First-principles data

Formula, Symmetry, Method, Result
ScGe₃, Pm-3m, DFT-r2SCAN, unscreened free-electron (Drude) plasma energy 8.57 eV; lowest-energy plasmon 16.65 eV; plasmonic FOM (−Re ε/Im ε) at 633 nm 0.81; solar energy absorption of an opaque layer 23 %; fraction of daylight transmitted by a 10-nm-thick film 13 %; avg. Im ε_inter for λ from 800 to 2500 nm 48
Ta₅Ge₃, I4/mcm, DFT-r2SCAN, DOS at EF 0.41 per eV per atom
cubic BaFeO₃, -, DFT-HSE06, computed Eg 0.0 eV
Y₁₀Ge₃As₃, P-62m, DFT-r2SCAN, imaginary part of the interband dielectric function at 0.5 eV 39; imaginary part of the interband dielectric function at 0.75 eV 24; imaginary part of the interband dielectric function at 1 eV 16; imaginary part of the interband dielectric function at 1.25 eV 11; imaginary part of the interband dielectric function at 1.5 eV 12; imaginary part of the interband dielectric function at 2 eV 15
NiCu₃, I4/mmm, DFT-r2SCAN, ε′(633 nm) -9.7; imaginary part of the dielectric function at 633 nm 20
Cu₂NiGeTe₄, I-42m, r2SCAN+rVV10, DOS(EF) (with SOC) 0.56 per eV per atom
Ba₃Ga₂As₄, C2/c, r2SCAN+rVV10, shear elastic modulus 15.6 GPa; E-modulus 41.7 GPa; lateral contraction ratio ν 0.34; volumetric mass density 5.28 g/cm3; hydrostatic bulk modulus 42.1 GPa; elastic anisotropy index Aᵁ 5.9
LaAg₂O₄, C2/c, DFT-HSE06, size of the largest magnetic moment inside any silver atomic sphere 0.46 μ_B; size of the largest magnetic moment inside any oxygen atomic sphere 0.13 μ_B